Relaxed structures from a DFT study of interstitial O near the interface of monoclinic HfO2(001) on amorphous SiO2

They can include metastable forms and reference structures, such as a clean host or a free molecule. Learned potentials proposed many of the starting structures, and made any amorphous part.

A periodic cell (Hf50O179Si39, charge +2), relaxed in r2SCAN:
268
Lattice="11.4649 0 0 0.1224 11.5557 0 0 0 26.6217" pbc="T T T"
O 10.507 1.82 0.111
O 0.532 4.08 0.061
O 2.883 8.642 0.111
O 7.94 8.805 0.102
O 3.466 11.323 0.088
O 1.169 6.743 0.199
O 6.178 4.146 0.294
O 2.796 2.289 0.524
O 9.646 5.299 0.516
O 0.585 9.317 0.504
O 7.456 0.25 0.633
Hf 5.668 11.387 0.699
O 5.421 6.981 0.793
Hf 3.502 6.779 1.03
Hf 9.994 9.003 0.983
Hf 0.793 2.231 1.223
Hf 7.785 4.482 1.245
Hf 9.151 0.774 1.409
Hf 4.735 3.182 1.397
Hf 0.13 5.572 1.587
Hf 2.415 10.105 1.557
Hf 6.824 7.965 1.67
O 1.2 0.31 1.779
O 8.314 2.669 1.798
O 3.622 4.877 1.763
O 5.868 9.71 1.89
O 10.648 7.351 2.008
O 5.489 1.435 2.371
O 10.146 10.677 2.409
O 7.76 6.155 2.462
O 0.923 3.772 2.551
O 3.302 8.357 2.583
O 10.822 1.743 2.74
O 8.615 8.661 2.719
O 6.31 4.012 2.821
O 1.718 6.278 2.794
O 3.882 10.965 2.769
O 3.565 2.846 3.242
O 10.334 5.111 3.227
O 8.159 0.553 3.289
O 1.261 9.734 3.28
O 5.906 7.576 3.502
Hf 0.226 0.001 3.662
Hf 7.156 2.285 3.692
Hf 2.635 4.609 3.703
Hf 9.505 6.97 3.714
Hf 4.858 9.346 3.753
Hf 3.99 1.046 4.037
Hf 1.786 7.931 4.141
Hf 8.683 10.296 4.101
Hf 10.873 3.348 4.159
Hf 6.332 5.679 4.175
O 1.953 0.782 4.413
O 8.867 3.04 4.503
O 4.334 5.393 4.476
O 6.671 10.031 4.461
O 11.243 7.552 4.571
O 5.883 1.312 5.044
O 1.325 3.632 5.106
O 8.237 5.927 5.119
O 10.566 10.547 5.058
O 3.665 8.248 5.167
O 11.164 1.469 5.336
O 6.614 3.781 5.388
O 2.075 6.077 5.414
O 8.963 8.386 5.371
O 4.388 10.724 5.351
O 3.613 2.044 5.913
O 1.382 8.972 5.937
O 8.298 11.3 5.933
O 10.514 4.387 5.964
O 5.973 6.589 6.058
Hf 1.609 1.741 6.285
Hf 8.494 4.062 6.349
Hf 10.864 8.625 6.344
Hf 6.3 10.964 6.299
Hf 3.945 6.363 6.376
Hf 9.921 0.422 6.711
Hf 5.337 2.749 6.717
Hf 3.131 9.659 6.748
Hf 0.786 5.068 6.787
Hf 7.716 7.347 6.788
O 8.992 2.244 7.136
O 4.381 4.535 7.141
O 6.732 9.125 7.106
O 2.155 11.447 7.051
O 11.337 6.863 7.245
O 6.236 1.052 7.668
O 1.669 3.362 7.716
O 10.905 10.282 7.662
O 8.593 5.658 7.778
O 4.022 7.962 7.775
O 0.119 1.302 7.943
O 4.803 10.526 7.936
O 7.031 3.632 7.999
O 2.464 5.929 8.05
O 9.368 8.204 8.027
O 8.848 0.091 8.526
O 4.298 2.432 8.548
O 2.028 9.304 8.535
O 11.173 4.72 8.641
O 6.679 7.039 8.69
Hf 7.935 1.883 8.907
Hf 5.689 8.811 8.943
Hf 1.105 11.124 8.875
Hf 3.349 4.211 8.966
Hf 10.248 6.53 9.07
Hf 4.743 0.6 9.285
Hf 0.18 2.901 9.366
Hf 7.112 5.212 9.437
Hf 2.507 7.55 9.449
Hf 9.405 9.838 9.353
O 2.742 0.237 9.678
O 7.42 9.543 9.735
O 9.663 2.443 9.888
O 5.1 4.896 9.879
O 0.54 7.133 9.941
O 11.287 10.118 10.235
O 6.621 0.848 10.267
O 2.058 3.165 10.301
O 8.977 5.404 10.42
O 4.427 7.745 10.405
O 0.484 0.994 10.511
O 7.355 3.305 10.537
O 5.172 10.241 10.511
O 2.83 5.609 10.649
O 9.691 7.951 10.716
O 4.354 1.626 11.082
O 2.122 8.876 11.142
O 9.005 10.992 11.131
O 11.3 3.854 11.288
Hf 2.354 1.241 11.489
O 6.713 6.13 11.507
Hf 9.247 3.647 11.596
Hf 4.716 5.933 11.649
Hf 7.102 10.493 11.599
Hf 11.543 8.334 11.699
Hf 10.64 0.059 11.831
Hf 6.168 2.223 11.809
Hf 3.905 9.495 11.903
Hf 1.614 4.58 12.017
Hf 8.395 7.019 12.369
O 7.587 8.787 12.387
O 3.09 11.181 12.399
O 5.015 3.849 12.534
O 1.476 7.037 12.579
O 11.03 9.93 12.747
O 9.68 1.682 12.842
O 7.246 0.711 12.893
O 2.568 2.908 12.85
O 0.792 0.797 13.048
O 7.656 3.113 13.042
O 4.055 7.772 13.023
O 9.433 4.966 13.08
O 5.522 10.516 13.064
O 10.447 7.166 13.192
O 3.274 5.481 13.273
Si 4.02 3.059 13.585
O 0.567 4.978 13.634
Si 2.739 6.984 13.611
O 4.759 1.549 13.653
Si 8.278 1.75 13.684
Si 10.62 5.678 13.934
Si 5.101 0.005 14.272
O 7.901 6.783 14.308
O 1.583 10.021 14.259
Si 0.996 0.031 14.435
O 10.075 10.934 14.967
O 3.883 3.549 15.068
O 2.293 7.589 15.05
O 4.12 10.79 15.157
O 8.21 1.784 15.304
O 11.095 0.126 15.414
O 6.211 0.29 15.387
O 1.987 0.7 15.523
O 10.453 5.441 15.517
Si 1.551 8.963 15.511
O 8.809 8.855 15.58
Si 8.015 7.443 15.765
O 11.453 8.725 15.806
Si 10.122 9.617 16.031
Si 6.902 1.45 16.265
Si 3.07 11.176 16.314
O 6.575 7.751 16.392
O 5.98 2.786 16.456
Si 4.585 3.637 16.514
O 2.29 9.79 16.703
O 4.718 5.222 16.788
O 8.777 6.62 16.956
Si 10.154 5.784 17.071
O 3.516 3.016 17.543
O 10.1 10.164 17.516
O 3.569 0.364 17.584
O 11.394 6.668 17.636
O 7.198 0.805 17.715
O 4.435 7.786 17.681
Si 5.979 8.322 17.774
O 6.335 9.893 17.818
Si 4.071 6.21 17.915
O 2.475 6.045 17.985
O 10.014 4.549 18.138
Si 3.107 1.715 18.39
O 1.52 1.633 18.647
Si 1.089 6.389 18.736
Si 7 11.085 18.703
Si 10.01 10.546 19.081
O 6.558 7.689 19.164
O 10.745 0.328 19.331
O 4.798 5.725 19.279
O 8.424 10.702 19.4
Si 10.685 4.314 19.63
O 1.286 7.699 19.635
O 3.958 1.778 19.742
O 0.611 5.147 19.651
Si 0.381 1.415 19.791
O 5.886 11.378 19.831
O 11.018 2.78 19.956
Si 6.039 6.43 20.039
O 10.703 9.372 19.957
O 7.278 5.428 20.267
Si 0.694 8.901 20.508
O 1.798 10.096 20.452
Si 4.795 0.781 20.694
O 9.728 4.834 20.828
O 1.149 0.967 21.165
O 5.826 1.674 21.545
Si 8.271 5.002 21.475
O 5.435 6.815 21.503
Si 2.174 11.219 21.571
O 3.775 11.532 21.55
O 5.181 4.173 22.001
O 7.721 3.586 22.1
O 0.531 8.459 22.063
Si 6.232 2.988 22.365
Si 5.019 5.683 22.579
O 8.266 6.179 22.623
O 1.691 10.609 23.02
O 3.541 5.832 23.158
Si 0.744 9.321 23.409
O 6.083 2.496 23.916
O 6.005 5.805 23.86
Si 7.398 6.585 23.947
O 10.777 9.777 23.989
O 7.111 8.149 24.237
O 10.136 0.678 24.336
O 11.214 2.978 24.424
O 1.726 4.619 24.381
O 8.276 10.397 24.502
O 3.562 1.445 24.602
Si 3.218 5.154 24.593
O 1.362 8.401 24.589
O 10.745 5.512 24.754
Si 9.803 10.749 24.804
Si 4.842 2.44 24.917
O 4.165 3.9 25.004
Si 0.332 4.341 25.067
Si 11.096 1.598 25.204
O 8.169 6.017 25.263
Si 7.275 9.384 25.284
O 1.141 1.073 25.668
O 5.956 10.185 25.735
O 3.39 6.205 25.767
Si 9.696 6.209 25.758
Si 2.772 1.095 25.976
O 10.15 7.719 26.008
Si 1.391 8.229 26.183
O 5.251 1.828 26.389
O 9.948 10.759 26.436

A periodic cell (Hf50O179Si39, charge +2), relaxed in r2SCAN:
268
Lattice="11.4649 0 0 0.1224 11.5557 0 0 0 26.6217" pbc="T T T"
O 10.502 1.812 0.115
O 0.525 4.072 0.066
O 2.878 8.634 0.115
O 7.934 8.796 0.106
O 3.461 11.315 0.092
O 1.164 6.735 0.203
O 6.173 4.139 0.298
O 2.79 2.282 0.528
O 9.64 5.292 0.52
O 0.58 9.309 0.508
O 7.451 0.242 0.637
Hf 5.662 11.379 0.703
O 5.415 6.973 0.796
Hf 3.496 6.771 1.034
Hf 9.988 8.995 0.986
Hf 0.788 2.223 1.227
Hf 7.779 4.474 1.25
Hf 9.146 0.766 1.413
Hf 4.729 3.174 1.401
Hf 0.124 5.564 1.59
Hf 2.41 10.097 1.561
Hf 6.818 7.957 1.674
O 1.195 0.302 1.783
O 8.308 2.661 1.802
O 3.617 4.869 1.767
O 5.863 9.702 1.894
O 10.642 7.343 2.012
O 5.483 1.427 2.375
O 10.14 10.669 2.413
O 7.754 6.147 2.467
O 0.918 3.764 2.555
O 3.297 8.349 2.587
O 10.816 1.735 2.744
O 8.609 8.652 2.723
O 6.304 4.004 2.825
O 1.712 6.27 2.798
O 3.877 10.957 2.773
O 3.559 2.838 3.246
O 10.328 5.103 3.231
O 8.154 0.545 3.293
O 1.256 9.726 3.284
O 5.9 7.568 3.506
Hf 7.15 2.277 3.696
Hf 2.629 4.601 3.707
Hf 9.499 6.962 3.718
Hf 0.343 11.549 3.666
Hf 4.852 9.338 3.757
Hf 3.984 1.038 4.041
Hf 1.78 7.923 4.144
Hf 8.678 10.288 4.105
Hf 10.868 3.34 4.163
Hf 6.327 5.671 4.179
O 1.948 0.774 4.417
O 8.862 3.032 4.507
O 4.329 5.385 4.48
O 6.665 10.023 4.465
O 11.238 7.544 4.575
O 5.877 1.304 5.048
O 1.319 3.624 5.11
O 8.231 5.92 5.123
O 10.561 10.539 5.061
O 3.659 8.24 5.171
O 11.158 1.461 5.34
O 6.609 3.773 5.392
O 2.069 6.07 5.418
O 8.958 8.379 5.375
O 4.382 10.716 5.355
O 3.607 2.036 5.917
O 1.376 8.964 5.94
O 8.293 11.292 5.936
O 10.508 4.38 5.968
O 5.967 6.582 6.062
Hf 1.603 1.734 6.289
Hf 10.858 8.617 6.348
Hf 6.295 10.956 6.303
Hf 8.489 4.054 6.353
Hf 3.94 6.355 6.38
Hf 9.916 0.414 6.715
Hf 5.332 2.742 6.722
Hf 0.781 5.061 6.792
Hf 7.711 7.339 6.792
Hf 3.126 9.65 6.752
O 8.987 2.237 7.141
O 4.376 4.527 7.145
O 6.728 9.117 7.111
O 2.15 11.439 7.055
O 11.332 6.856 7.249
O 6.23 1.044 7.672
O 1.663 3.355 7.72
O 10.9 10.274 7.665
O 8.588 5.65 7.783
O 4.016 7.954 7.779
O 0.114 1.294 7.947
O 4.797 10.518 7.94
O 7.026 3.625 8.003
O 9.363 8.196 8.032
O 2.458 5.921 8.054
O 8.842 0.083 8.529
O 2.023 9.296 8.538
O 4.292 2.424 8.552
O 11.167 4.712 8.644
O 6.674 7.031 8.694
Hf 7.929 1.875 8.911
Hf 5.684 8.803 8.947
Hf 1.099 11.116 8.879
Hf 3.344 4.203 8.971
Hf 10.243 6.522 9.075
Hf 4.738 0.592 9.289
Hf 0.174 2.894 9.37
Hf 7.107 5.204 9.442
Hf 9.399 9.83 9.357
Hf 2.502 7.543 9.453
O 2.737 0.229 9.681
O 7.415 9.534 9.74
O 9.658 2.434 9.892
O 5.095 4.888 9.883
O 0.535 7.125 9.945
O 11.281 10.11 10.239
O 6.616 0.84 10.271
O 2.052 3.157 10.305
O 8.972 5.396 10.425
O 4.422 7.738 10.409
O 0.479 0.986 10.514
O 7.35 3.297 10.542
O 5.167 10.233 10.515
O 2.826 5.601 10.654
O 9.686 7.943 10.721
O 4.349 1.619 11.085
O 2.116 8.868 11.146
O 9 10.984 11.135
O 11.294 3.848 11.291
Hf 2.349 1.234 11.492
O 6.708 6.122 11.512
Hf 9.242 3.639 11.601
Hf 7.097 10.486 11.603
Hf 4.712 5.924 11.654
Hf 11.54 8.324 11.704
Hf 10.635 0.051 11.834
Hf 6.162 2.215 11.813
Hf 3.899 9.487 11.906
Hf 1.607 4.574 12.022
Hf 8.391 7.011 12.373
O 7.583 8.78 12.392
O 3.087 11.174 12.403
O 5.01 3.841 12.54
O 1.47 7.022 12.581
O 9.675 1.673 12.847
O 11.026 9.922 12.75
O 7.241 0.703 12.897
O 2.563 2.901 12.853
O 0.789 0.788 13.05
O 7.651 3.105 13.046
O 4.048 7.763 13.026
O 9.425 4.959 13.085
O 5.516 10.508 13.068
O 10.443 7.157 13.196
O 3.269 5.472 13.279
Si 4.013 3.051 13.589
O 0.559 4.962 13.64
Si 2.732 6.974 13.614
O 4.754 1.541 13.656
Si 8.273 1.74 13.688
Si 10.615 5.669 13.939
O 7.899 6.781 14.313
O 1.579 10.012 14.262
Si 5.217 11.553 14.276
Si 0.992 0.023 14.438
O 10.07 10.926 14.969
O 3.874 3.536 15.074
O 2.286 7.58 15.053
O 4.114 10.781 15.16
O 8.204 1.776 15.308
O 11.09 0.119 15.414
O 6.205 0.281 15.391
O 1.982 0.691 15.526
O 10.449 5.439 15.523
Si 1.544 8.955 15.513
O 8.8 8.852 15.596
Si 8.01 7.438 15.773
O 11.446 8.717 15.807
Si 10.117 9.613 16.036
Si 6.896 1.441 16.269
Si 3.064 11.166 16.318
O 6.567 7.741 16.396
O 5.974 2.777 16.459
Si 4.578 3.627 16.519
O 2.283 9.782 16.706
O 4.711 5.213 16.791
O 8.771 6.613 16.963
Si 10.149 5.779 17.077
O 10.107 10.167 17.519
O 3.563 0.355 17.588
O 3.511 3.007 17.55
O 11.388 6.666 17.643
O 7.191 0.795 17.719
O 4.427 7.777 17.685
Si 5.971 8.313 17.778
O 6.326 9.884 17.821
Si 4.064 6.2 17.918
O 2.468 6.037 17.987
O 10.012 4.544 18.143
Si 3.102 1.704 18.395
O 1.514 1.621 18.654
Si 1.085 6.384 18.74
Si 6.994 11.075 18.706
Si 10.008 10.54 19.085
O 6.549 7.68 19.167
O 10.736 0.324 19.347
O 4.791 5.716 19.282
O 8.419 10.689 19.399
Si 10.681 4.309 19.636
O 1.287 7.695 19.639
O 3.953 1.766 19.747
O 0.605 5.146 19.66
Si 0.377 1.409 19.8
O 5.883 11.368 19.838
O 11.019 2.777 19.963
Si 6.032 6.421 20.042
O 10.7 9.364 19.959
O 7.271 5.419 20.271
Si 0.692 8.895 20.511
O 1.793 10.092 20.456
Si 4.792 0.771 20.7
O 9.721 4.827 20.832
O 1.147 0.962 21.174
Si 8.264 4.994 21.479
O 5.427 6.806 21.506
O 5.822 1.666 21.55
Si 2.17 11.213 21.578
O 3.772 11.523 21.557
O 5.175 4.164 22.005
O 7.715 3.579 22.105
O 0.527 8.452 22.066
Si 6.226 2.98 22.37
Si 5.013 5.675 22.582
O 8.259 6.173 22.626
O 1.687 10.601 23.026
O 3.534 5.824 23.161
Si 0.74 9.313 23.413
O 6.078 2.488 23.92
O 5.998 5.797 23.864
Si 7.391 6.578 23.95
O 10.772 9.768 23.994
O 7.104 8.142 24.241
O 10.131 0.67 24.339
O 11.208 2.97 24.428
O 1.72 4.612 24.385
O 8.271 10.388 24.505
O 3.557 1.437 24.605
Si 3.212 5.146 24.597
O 1.357 8.391 24.593
O 10.739 5.504 24.757
Si 9.798 10.741 24.807
Si 4.836 2.432 24.922
O 4.159 3.891 25.007
Si 0.326 4.333 25.071
Si 11.091 1.589 25.208
O 8.163 6.01 25.267
Si 7.269 9.376 25.287
O 1.135 1.065 25.672
O 5.951 10.178 25.739
O 3.385 6.197 25.771
Si 9.69 6.201 25.761
Si 2.766 1.087 25.979
O 10.144 7.711 26.012
Si 1.386 8.22 26.187
O 5.245 1.821 26.393
O 9.942 10.751 26.439

A periodic cell (Hf50O179Si39), relaxed in r2SCAN:
268
Lattice="11.4649 0 0 0.1224 11.5557 0 0 0 26.6217" pbc="T T T"
O 10.495 1.839 0.119
O 0.52 4.083 0.071
O 2.896 8.641 0.124
O 7.948 8.834 0.114
O 3.454 11.327 0.09
O 1.171 6.736 0.237
O 6.185 4.161 0.301
O 2.794 2.304 0.515
O 9.655 5.326 0.525
O 0.605 9.323 0.538
O 7.47 0.268 0.617
Hf 5.699 11.415 0.677
O 5.464 7.019 0.787
Hf 3.553 6.787 1.009
Hf 10.01 9.029 0.993
Hf 0.791 2.247 1.229
Hf 7.783 4.508 1.249
Hf 9.137 0.796 1.41
Hf 4.751 3.198 1.373
Hf 0.142 5.591 1.597
Hf 2.428 10.115 1.564
Hf 6.839 8.004 1.686
O 1.208 0.328 1.78
O 8.337 2.706 1.82
O 3.64 4.895 1.77
O 5.877 9.75 1.896
O 10.652 7.371 2.02
O 5.497 1.465 2.354
O 10.151 10.707 2.414
O 7.769 6.187 2.468
O 0.936 3.79 2.552
O 3.315 8.38 2.593
O 8.633 8.69 2.74
O 10.835 1.766 2.75
O 6.321 4.042 2.826
O 1.717 6.293 2.818
O 3.88 10.99 2.785
O 3.576 2.871 3.238
O 10.338 5.131 3.238
O 8.154 0.575 3.284
O 1.269 9.759 3.288
O 5.917 7.611 3.511
Hf 0.241 0.027 3.665
Hf 7.173 2.321 3.689
Hf 2.655 4.636 3.702
Hf 9.522 6.996 3.728
Hf 4.869 9.381 3.758
Hf 4.002 1.077 4.032
Hf 1.8 7.954 4.14
Hf 8.7 10.33 4.109
Hf 10.891 3.374 4.161
Hf 6.349 5.715 4.174
O 1.965 0.82 4.409
O 8.885 3.045 4.526
O 4.351 5.43 4.473
O 6.688 10.056 4.474
O 11.257 7.57 4.587
O 5.894 1.348 5.035
O 1.338 3.664 5.1
O 8.249 5.96 5.118
O 10.58 10.58 5.056
O 3.678 8.282 5.168
O 11.18 1.498 5.348
O 6.635 3.817 5.387
O 2.094 6.111 5.416
O 8.989 8.423 5.4
O 4.406 10.757 5.357
O 3.629 2.068 5.917
O 1.397 8.999 5.931
O 8.314 11.36 5.925
O 10.529 4.434 5.951
O 5.989 6.637 6.055
Hf 1.624 1.77 6.289
Hf 8.517 4.087 6.349
Hf 6.316 11.006 6.303
Hf 3.959 6.405 6.375
Hf 10.891 8.655 6.366
Hf 9.943 0.442 6.724
Hf 5.352 2.789 6.714
Hf 3.139 9.689 6.75
Hf 0.804 5.102 6.782
Hf 7.727 7.388 6.795
O 2.159 11.473 7.032
O 4.391 4.573 7.117
O 6.781 9.188 7.128
O 9.052 2.29 7.181
O 11.378 6.911 7.281
O 10.91 10.309 7.648
O 6.255 1.095 7.66
O 1.683 3.397 7.694
O 8.61 5.699 7.754
O 4.037 7.999 7.767
O 4.822 10.563 7.939
O 0.136 1.322 7.958
O 7.064 3.662 7.984
O 2.472 5.966 8.039
O 9.389 8.216 8.093
O 8.835 0.097 8.528
O 2.035 9.338 8.524
O 4.34 2.498 8.552
O 11.171 4.746 8.605
O 6.702 7.094 8.67
Hf 7.953 1.912 8.921
Hf 1.15 11.166 8.896
Hf 3.375 4.273 8.963
Hf 5.702 8.867 8.953
Hf 10.295 6.558 9.11
Hf 4.744 0.652 9.287
Hf 0.194 2.936 9.356
Hf 7.182 5.263 9.392
Hf 9.388 9.862 9.383
Hf 2.524 7.592 9.462
O 2.761 0.329 9.635
O 5.168 4.992 9.804
O 7.406 9.543 9.811
O 9.691 2.346 9.983
O 0.56 7.122 10.03
O 11.25 10.247 10.203
O 6.641 0.898 10.263
O 2.042 3.253 10.25
O 9.034 5.402 10.347
O 4.452 7.824 10.373
O 0.545 1.092 10.543
O 7.403 3.371 10.518
O 5.147 10.304 10.54
O 2.909 5.661 10.613
O 9.762 7.982 10.864
O 4.386 1.673 11.074
O 2.115 8.858 11.116
O 11.274 3.954 11.214
O 8.949 10.987 11.16
O 6.826 6.275 11.482
Hf 2.395 1.375 11.557
Hf 9.248 3.711 11.602
Hf 4.825 6.035 11.553
Hf 10.562 0.212 11.669
Hf 7.037 10.537 11.661
Hf 6.175 2.289 11.794
Hf 0.208 8.292 11.831
Hf 3.827 9.579 11.918
Hf 1.561 4.672 11.969
O 2.814 11.161 12.29
O 5.219 4.066 12.392
Hf 8.441 7.155 12.482
O 7.53 8.884 12.524
O 1.575 6.829 12.567
O 2.75 3.159 12.694
O 11.069 10.054 12.717
O 9.642 1.76 12.822
O 7.232 0.752 12.893
O 4.041 7.79 12.994
O 7.657 3.18 13.063
O 9.437 5.073 13.063
O 5.326 10.735 13.095
O 3.492 5.402 13.247
O 0.371 0.449 13.27
O 1.19 1.629 13.29
O 10.585 7.191 13.336
Si 4.111 3.531 13.494
O 4.913 1.92 13.559
O 0.54 4.818 13.646
Si 2.837 6.854 13.588
Si 8.246 1.798 13.677
Si 10.675 5.636 13.979
O 1.418 9.258 14.057
Si 4.928 0.362 14.189
Si 0.396 10.615 14.231
O 8.029 6.899 14.422
O 3.505 0.186 14.878
O 10.466 10.312 15.047
O 3.997 3.729 15.056
O 2.446 7.143 15.124
O 8.121 1.731 15.295
O 5.991 0.324 15.4
Si 1.813 8.586 15.52
O 1.191 11.314 15.548
O 10.496 5.38 15.571
Si 8.114 7.245 15.984
Si 2.704 11.137 16.038
O 2.937 9.525 16.194
Si 6.811 1.411 16.261
O 9.208 8.403 16.267
O 0.439 8.523 16.347
Si 10.484 9.354 16.341
O 6.665 7.703 16.497
O 5.926 2.751 16.557
Si 4.525 3.59 16.558
O 4.679 5.118 17.039
O 8.557 6.048 17.018
Si 10.075 5.505 17.134
O 2.957 0.26 17.442
O 3.343 2.878 17.393
O 7.174 0.731 17.679
O 4.406 7.717 17.665
O 10.418 10.243 17.667
O 11.155 6.517 17.813
Si 5.93 8.289 17.794
O 6.237 9.872 17.801
O 2.355 6.06 18.012
Si 3.963 6.19 18.02
O 10.099 4.235 18.179
Si 2.857 1.629 18.286
Si 6.982 11.022 18.67
O 1.329 1.779 18.776
Si 0.964 6.335 18.798
O 6.456 7.732 19.237
Si 10.028 10.541 19.189
O 8.41 10.599 19.323
O 3.871 1.565 19.527
O 4.603 5.842 19.468
O 10.633 0.361 19.599
Si 10.666 4.238 19.732
O 0.592 5.078 19.75
O 1.165 7.673 19.657
O 5.926 11.337 19.851
Si 0.307 1.431 19.989
Si 5.93 6.493 20.128
O 10.641 9.375 20.136
O 10.958 2.775 20.315
O 7.151 5.455 20.285
O 1.767 10.054 20.491
Si 4.749 0.744 20.594
Si 0.65 8.867 20.583
O 9.627 4.907 20.777
O 1.182 0.93 21.272
O 5.691 1.785 21.379
Si 8.181 5.022 21.458
O 3.791 11.492 21.524
O 5.43 6.9 21.621
Si 2.196 11.163 21.609
O 5.137 4.243 22.024
O 7.654 3.583 22.052
O 0.563 8.396 22.13
Si 6.15 3.008 22.303
O 8.206 6.173 22.628
Si 4.992 5.734 22.654
O 1.759 10.54 23.061
O 3.505 5.873 23.198
Si 0.771 9.285 23.46
O 6.011 2.422 23.819
O 5.985 5.812 23.931
Si 7.381 6.593 23.977
O 10.808 9.796 23.994
O 10.133 0.688 24.338
O 7.112 8.159 24.252
O 11.187 2.993 24.434
O 1.726 4.595 24.398
O 8.298 10.393 24.503
O 3.515 1.427 24.584
Si 3.211 5.151 24.624
O 1.361 8.362 24.639
O 10.756 5.535 24.763
Si 9.822 10.753 24.819
Si 4.808 2.409 24.878
O 4.171 3.881 24.957
Si 0.325 4.349 25.08
Si 11.082 1.612 25.216
O 8.186 6.028 25.27
Si 7.282 9.4 25.295
O 1.124 1.085 25.677
O 5.955 10.196 25.72
O 3.429 6.178 25.79
Si 9.711 6.238 25.771
Si 2.758 1.097 25.981
O 10.157 7.748 26.015
Si 1.394 8.214 26.235
O 5.239 1.822 26.348
O 9.982 10.77 26.439
